reaction MoCp(CO)2(NO)* → MoCp(CO)(NO)* + CO* on Mo(110) precovered with 6.8 O per nm², surface cell area 1.75 nm² / harmonic transition-state theory on RPBE//rev-vdW-DF2 (remark: the barrier may be too high, as the path starts above the reactants' lowest state; may be too fast, as any rise to the separated fragments isn't counted) / log₁₀ of the reaction probability per gas-surface collision at 300 °C, without blocking by the layer: 0.0